Formula & Space group & Case & Method & Remark & Result \\
\hline
clean (0001) surface of Ti & - & reaction H2O → OH* + H* (dissociative adsorption), lateral cell area of 1.19 nm² & r2SCAN+rVV10 & not checked against measurements; r2SCAN+rVV10's magnetism here may be an artefact & binding energy before reaction (negative if bound) -0.70 eV; overall reaction energy, from the separated reactants to the product -3.51 eV; reaction energy at the most stable site found, from separated reactants to product -3.95 eV \\
a Ga vacancy near the interface of pseudomorphic Al0.5Ga0.5N on GaN(0001) & - & 3.5 Å into the Al0.5Ga0.5N from interface 2, the N face, (000-1), of GaN against Al0.5Ga0.5N, at a site bonded to 4 N, Fermi level at the VBM of GaN, against α-Ga & HISS & one site in one model; a hybrid's energy for a metal is a doubtful reference; not checked against measurements & formation energy (q = 0) 8.08 eV; formation energy (q = -1) 9.58 eV; formation energy (q = -2) 11.65 eV; formation energy (q = -3) 14.14 eV \\
aqueous [Pd(C2H3N3)2(H2O)2]²⁺ & - & square planar, singlet, ligand bound by 2 ring N, protonated at ring N ×2; ligand, in any protonation state: 1,2,4-triazole & B3LYP-D4/C-PCM with no outer waters & - & highest harmonic vibrational frequency 3782 1/cm \\
amorphous In-Ga-Zn oxide (In:Ga:Zn = 1:2:1) & - & O atom (bonded to 2 In and 1 Ga; 3.13 Å from the defect) at an O vacancy with one H 2.3 Å away (charge -1; as H on metal; the missing O was bonded to 1 In, 2 Ga and 1 Zn; the metals nearest to the vacant site are Ga at 1.6 Å, In at 1.7 Å, Ga at 2.5 Å, Zn at 2.6 Å and In at 3.7 Å) & r²SCAN & not checked against measurements; a learned potential made the glass; metals trap two of the electrons, and in HSE06 such forms are almost never as stable as charge +1; without the cell's charged background, about 0.2 eV higher per unit of positive charge; with the core hole its sign may differ & initial-state O 1s binding energy relative to the average for oxygen in the defect-free film -0.55 eV; O 1s BE shift (initial state only, same atom, defective minus pristine) -0.22 eV \\
non-crystalline Ga-Zn oxide of metal composition Ga:Zn = 5:1 & - & O atom (bonded to 3 Ga; 2.70 Å from the defect) at interstitial H (charge -1; as a hydroxyl; nearest metals Ga at 2.3 Å, Ga at 2.4 Å, Ga at 2.6 Å, Zn at 2.7 Å and Ga at 3.1 Å) & HSE06 on r2SCAN geometries & such values missed their lab check; a learned potential made the glass; metals trap two of the electrons & C_Q(¹⁷O) 6.59 MHz \\
α-cristobalite SiO₂(101) with single silanols (one OH per surface Si) at 4.9 per nm² & - & reaction O-H* + VOCl3 → O-VCl3(OH)* (addition across a double bond), lateral cell area of 1.63 nm² & RPBE//r2SCAN+rVV10 & not checked against measurements; a lower path may exist & transition-state energy relative to the adsorbed state 1.12 eV; transition-state energy relative to the separated reactants 1.56 eV; reverse activation energy 0.65 eV; overall activation energy, largest rise from any state to a later one 1.56 eV \\
WN & Pm-3m & Ir migration by the interstitial mechanism & r²SCAN & - & net atomic charge of Ir from Bader analysis, lowest-energy state 0.46 e; local magnetic moment on Ir in the most stable configuration 0 Bohr magnetons; defect-induced volume change upon relaxation, lowest-energy state 7.6 Å³; shortest Ir-N distance in the lowest-energy state 2.02 Å \\
substitutional Nb at the Co site 0.9 Å below the Co/Si-terminated CoSi(100) surface & - & - & RPBE on rescaled rev-vdW-DF2 geometries & the same calculation in rev-vdW-DF2 missed its lab check on pure metals & segregation energy relative to the equivalent site 4.3 Å below the surface (negative if this site is favored) -1.53 eV \\
monoclinic ZrO2 & P21/c & Sr on Zr's site next to a vacancy of O, charge +1, spin 1/2, on the O site with 3 Zr at a mean 2.09 Å, about C1 symmetry, nucleus: O with 3 Zr at 2.04 to 2.11 Å, 2.7 Å from the atom with the most spin & HSE & this charge is never the stable one & isotropic part of the ¹⁷O hyperfine tensor -4.19 MHz; ¹⁷O dipolar hyperfine coupling T (A∥ = a_iso + 2T) -3.68 MHz; e²qQ/h for ¹⁷O -0.79 MHz; asymmetry parameter of the electric-field-gradient (EFG) tensor 0.86; Voronoi spin population of the atom 0.019 electrons; l = 0 projected spin population in the atom's PAW sphere 0.001 electrons \\
non-crystalline In-Zn oxide of metal composition In:Zn = 2:1 & - & O atom (bonded to 4 In; 2.83 Å from the defect) at interstitial H (charge +1; as a hydroxyl; nearest metals Zn at 2.4 Å, In at 2.6 Å, In at 2.8 Å, In at 2.8 Å and In at 3.4 Å) & HSE06 on r2SCAN geometries & such values missed their lab check; a learned potential made the glass; includes a lasting rearrangement of the glass & C_Q(¹⁷O) 2.29 MHz \\
Si₀.₅Ge₀.₅(100) with Si–OH and Ge–H on every dimer, alternating sides along the dimer row & - & O atom (bonded to 2 Si of the surface) of adsorbed atomic O, surface coverage 0.82 nm⁻² & HSE06 ΔSCF on r2SCAN+rVV10 geometries & not checked against measurements; one random arrangement of the alloy; a bond of the surface opens & ΔE_B(O 1s) relative to O bound to 2 H in H₂O(g) -4.35 eV \\
a 6-layer stack of MoS2 in AbA BcB CaC BcB CaC AbA stacking & - & sites lettered from the bottom, anions in capitals & HSE06 on r2SCAN+rVV10 geometries & not checked against measurements & CBM weight on layer 5 from the bottom 0.00 %; CBM weight on layer 6 from the bottom 0.00 % \\